With r2SCAN+rVV10, we obtain for TiS2/ML α-In2Se3 (tetrahedral In down) an unrelaxed work of separation W_sep of 0.244 J/m2, a vertical distance between the monolayer and the surface of 3.32 Å, a contact work function of 5.92 eV and a vacuum level change (sheet-covered minus bare surface) of 0.729 eV.